Calculated properties

When Zr8FeNiCo2 in P422 is calculated with PBEsol+DMFT, the maximum PM-phase persistent d-shell moment is 0.251 Bohr magnetons, the largest instantaneous d-shell moment m_inst is 1.748 Bohr magnetons and the mass enhancement m*/m is 1.141.
When CrAl2 in P6/mmm is calculated with PBEsol+DMFT, the maximum PM-phase persistent d-shell moment is 0.646 Bohr magnetons, the largest instantaneous d-shell moment m_inst is 2.126 Bohr magnetons and the mass enhancement m*/m is 1.579.
We ran PBEsol+DMFT on ZrFe5 in F-43m and found that its maximum PM-phase persistent d-shell moment is 2.557 Bohr magnetons and its largest instantaneous d-shell moment m_inst is 2.787 Bohr magnetons.
We ran PBEsol+DMFT on InNiBi in F-43m (on the lattice of InNiSb) and found that its maximum PM-phase persistent d-shell moment is 0.040 Bohr magnetons, its largest instantaneous d-shell moment m_inst is 0.931 Bohr magnetons and its mass enhancement m*/m is 1.139.
We ran PBEsol+DMFT on Ta2VC3 in P-3m1 and found that its maximum PM-phase persistent d-shell moment is 0.207 Bohr magnetons, its largest instantaneous d-shell moment m_inst is 1.773 Bohr magnetons and its mass enhancement m*/m is 1.142.
We ran PBEsol+DMFT on VPb2Br6 in C2/m and found that its maximum PM-phase persistent d-shell moment is 2.987 Bohr magnetons and its largest instantaneous d-shell moment m_inst is 3.069 Bohr magnetons.
We ran PBEsol+DMFT on Sc2CoAg in P4/mmm (at 3 GPa) and found that its maximum PM-phase persistent d-shell moment is 0.397 Bohr magnetons, its largest instantaneous d-shell moment m_inst is 1.473 Bohr magnetons and its mass enhancement m*/m is 1.388.
When NbMnAl2 in Imm2 is calculated with PBEsol+DMFT, the maximum PM-phase persistent d-shell moment is 0.081 Bohr magnetons and the largest instantaneous d-shell moment m_inst is 1.964 Bohr magnetons.
We ran PBEsol+DMFT on NiC2N2SeS in Cm (+3% uniaxial strain along [010], other dimensions held) and found that its maximum PM-phase persistent d-shell moment is 1.762 Bohr magnetons and its largest instantaneous d-shell moment m_inst is 1.844 Bohr magnetons.
When Cu2CrGaO4 in C2/m is calculated with PBEsol+DMFT, the maximum PM-phase persistent d-shell moment is 2.911 Bohr magnetons and the largest instantaneous d-shell moment m_inst is 3.057 Bohr magnetons.
When Mo3S4Se2 in Cm (on the lattice of Hf3S4Se2) is calculated with PBEsol+DMFT, the maximum PM-phase persistent d-shell moment is 0.736 Bohr magnetons, the largest instantaneous d-shell moment m_inst is 1.946 Bohr magnetons and the mass enhancement m*/m is 1.453.
We ran PBEsol+DMFT on Ta3NbRe2 in P4/mmm and found that its maximum PM-phase persistent d-shell moment is 0.080 Bohr magnetons, its largest instantaneous d-shell moment m_inst is 1.727 Bohr magnetons and its mass enhancement m*/m is 1.029.